First-principles data

| Formula | Symmetry | Case | Functional | Remark | Result |
|---|---|---|---|---|---|
| hexagonal La$_2$O$_3$ | - | Zn$_\text{La}$ center, charge 0, spin 1/2, about Cs symmetry, nucleus: Zn with 4 O at 2.00 to 2.11 Å, part of the defect, 3.33 Å from the atom with the most spin | HSE06 hybrid DFT | a lower, rearranged state exists; the isotropic part lacks core polarization | ⁶⁷Zn HFC tensor eigenvalue of least magnitude -2.16 MHz; principal component of A(⁶⁷Zn) with the second-largest absolute value -2.36 MHz; largest-magnitude principal value of the ⁶⁷Zn hyperfine tensor -2.43 MHz |
| BSG oxide with a 4:15 B-to-Si atomic ratio (simulation cell Si$_{30}$B$_8$O$_{72}$) | - | reaction B-O + H2 → B-H + H-O of one molecule with one B-O bond, B–O scission at a site chosen as representative, 1.36 Å bond, target B bound to 3 O, leaving-group O shared by 1 B and 1 Si with a bridging angle of 149° | PBE0-D3(BJ) on r2SCAN+rVV10 geometries | the glass is a bond-switching model | computed E$_{LUMO}$ − E$_{HOMO}$ at Γ for the starting cell without the molecule 8.25 eV; computed Γ-point band gap of the supercell in the pre-reaction complex 8.32 eV; computed Γ-point band gap of the cell at the transition state 8.04 eV; computed Γ–Γ gap of the periodic cell in the product configuration 8.00 eV |
| amorphous In-Ga mixed oxide with a molar In-to-Ga ratio of 1:5 | - | Ga atom (bonded to 5 O; 3.97 Å from the defect) at an O vacancy (charge +2; the missing O was bonded to 1 In and 2 Ga; nearest metals Ga at 2.2 Å, In at 2.3 Å, Ga at 2.7 Å, Ga at 2.9 Å and Ga at 3.3 Å) | HSE06 on r2SCAN geometries | such values missed their lab check; a learned potential made the glass | ⁷¹Ga quadrupole coupling constant (C_Q) -8.7 MHz |
| wurtzite AlN | - | (Mg$_\text{Al}$ + Mg$_\text{Al}$) complex, charge -1, spin 1/2, about Cs symmetry, nucleus: N with 2 Al at 1.86 Å and 2 Mg at 2.07 to 2.14 Å, with the most spin | DD-PBE0 on HSE06 geometries | - | isotropic hyperfine parameter A$_{iso}$ of ¹⁴N 15.1 MHz; ¹⁴N anisotropic hyperfine constant b (A∥ = a + 2b) 33.0 MHz; e²Qq/h (¹⁴N) 5.77 MHz; integrated spin magnetization in the atom's Voronoi volume 0.708 electrons |
| interstitial oxygen in low-density amorphous InGaZnO$_4$ (5.53 g/cm³) | - | charge -2, as an oxide ion, with O bonded to Zn at 1.92 Å, Zn at 2.02 Å, In at 2.13 Å, In at 2.20 Å | r2SCAN meta-GGA | a learned potential made the glass | ω$_{max}$ of the defect (harmonic, host fixed) 572 cm^-1; QTAIM charge of that O atom -1.29 e |
| gaseous MoOF3 | - | name: trifluorooxomolybdenum | G0W0@ωB97X-D3(BJ)//ωB97X-D3(BJ) | not checked against measurements | binding energy of the occupied level numbered 1 from the HOMO, degenerate sets counted once 9.8 eV; binding energy of the occupied level numbered 2 from the HOMO, degenerate sets counted once 14.2 eV; binding energy of the occupied level numbered 3 from the HOMO, degenerate sets counted once 14.5 eV; binding energy of the occupied level numbered 4 from the HOMO, degenerate sets counted once 14.9 eV; binding energy of the occupied level numbered 5 from the HOMO, degenerate sets counted once 15.5 eV; binding energy of the occupied level numbered 6 from the HOMO, degenerate sets counted once 15.7 eV |
| oxygen vacancy with incorporated hydrogen near the interface between amorphous HfO$_2$ and the amorphous Al$_2$O$_3$ beneath it | - | in the amorphous Al$_2$O$_3$, 0.9 Å away from interface 1 | HISS | one site in one model; a metastable level in HSE06; the passivant doesn't stay bonded at the defect; includes a wider rearrangement of the stack; its depth differs with its charge; the same calculation in HSE06 missed its lab check | defect level (+2/+1) above E$_V$ of a-HfO$_2$ 1.62 eV |
| a-SiO$_2$ with one OH per six Si and one extra Co atom | - | charge state q = +1, arithmetic mean over cells | PBEsol on r2SCAN geometries | not checked against measurements; the glass is a bond-switching model | migration barrier over 10 Å from the lowest-energy site 0.86 eV |
| (0001) face of alpha-phase Al$_2$O$_3$, hydroxylated to 5.1 terminally bound and 5.1 bridge-bonded OH per nm² | - | Cl atom (bonded to Al of the surface; accepting an H bond from O) of reacted SiH2Cl2 (split into ClH3OSi (with OH from the slab, with no bond to the surface) and Cl (on Al)), coverage 0.73 × 10¹⁴ cm⁻² | r2SCAN on r2SCAN+rVV10 geometries | other products may be lower | Bader charge on Cl in the ground state -0.80 e; q$_{Bader}$(Cl) with the core hole (hole charge included) 0.01 e; screening electrons gained by the adsorbate with the core hole (Bader count, which overstates charge transfer) 0.14 |
| initially bare CoSi2(111), ending in a Si-Co-Si trilayer, after adsorbing 0.9 S per nm² | - | reaction H2S(g) → S(surface) + H2(g), 1.10 nm² cell | RPBE//r2SCAN+rVV10 | not checked against measurements | mean energy of reaction for building up this coverage from zero -0.72 eV |
| F on O's site in amorphous In-Zn oxide (In:Zn = 1:2) | - | at an O site originally bonded to Zn at 1.95 Å, Zn at 1.98 Å, In at 2.17 Å, In at 2.28 Å | HSE06 hybrid DFT | a learned potential made the glass; not checked against measurements; one site in one model; may include the glass's own relaxation | Fermi level, counted upwards from the conduction band minimum, at which the ion takes two electrons and parts into a neutral O vacancy and a distant ion (charge +1) 0.93 eV |
| monoclinic ZrO2 | P21/c | N on O's site, on the O site with 3 Zr neighbours at a mean 2.09 Å, net spin 0 μB at charge +3 and 1 μB at charge +2, in a metastable form at charge +3 | HISS | one charge is never the lowest (negative U); a lower electronic state was found | offset ΔQ of the potential energy curve minima for charge states +3 and +2 2.48 amu^½ Å; maximum atomic displacement between charge states +3 and +2 0.27 Å |
| orthorhombic antipolar ZrO$_2$ (space group No. 61, Pbca) containing beryllium on 3.12% of its cation sites and charge-balancing oxygen vacancies on 1.56% of its O sites | - | in-plane lattice fixed to the polar phase's (001) plane at -2% biaxial strain, most stable orientation of this phase, one Zr$_{31}$BeO$_{63}$ special quasirandom structure | DFT-LDA | not checked against measurements | energy relative to the polar orthorhombic Pca2_1 film -44.6 meV per formula unit |
| a free-standing (001) film of 6 cation layers cut from monoclinic (P21/c) Hf0.5Zr0.5O2 | - | Hf and Zr in alternate planes, 2×1 cell, bare, doped with 1 N for O and 1 F for O per 53 Å² cell, dopants in the middle layers | r2SCAN on r2SCAN+rVV10 geometries | not checked against measurements | solution energy of N taking up HF and NH$_3$ and giving off H$_2$O 1.849 eV per N |
| (101) face of alpha-cristobalite SiO$_2$ carrying 4.9 hydroxyls per square nanometre as single silanols | - | C atom (in C8H19HfN2O2; bonded to 2 O and C) of the adsorbed product of the step O-Hf(NEtMe)3* + AcOH → O-Hf(NEtMe)2(OAc)* + HNEtMe (earlier: Hf(NEtMe)4 binds at O-H and loses NEtMe as HNEtMe), coverage 0.61 × 10¹⁴ cm⁻² | r2SCAN+rVV10 | the product may have lower forms | minimum C–O bond length 1.26 Å; longest C–O bond 1.29 Å; C–C bond length 1.49 Å; height relative to the topmost heavy atom of the surface before adsorption 2.2 Å |
| amorphous HfO2 on amorphous In3GaZn2O8 | - | O vacancy with added 2 H (charge +4; 0.7 Å into the amorphous HfO2 from the interface; nearest its centre are O at 0.4 Å, H at 0.7 Å and Zn at 2.0 Å) in a stack | PBEsol on HSE06 geometries | atoms' shifts narrowly missed their lab check; one small model of the interface; includes a wider rearrangement of the stack; the passivant doesn't stay bonded at the defect | initial-state shift in the 1s binding energy of one oxygen atom caused by the defect centered 0.4 Å away 1.86 eV; initial-state shift in the 2p binding energy of one zinc atom caused by the defect centered 2.0 Å away 0.32 eV; initial-state shift in the 4f binding energy of one hafnium atom caused by the defect centered 2.2 Å away 0.52 eV; initial-state shift in the 4f binding energy of one hafnium atom caused by the defect centered 2.4 Å away 0.57 eV; initial-state shift in the 1s binding energy of one oxygen atom caused by the defect centered 2.5 Å away 0.32 eV; initial-state shift in the 1s binding energy of one oxygen atom caused by the defect centered 2.6 Å away 0.41 eV |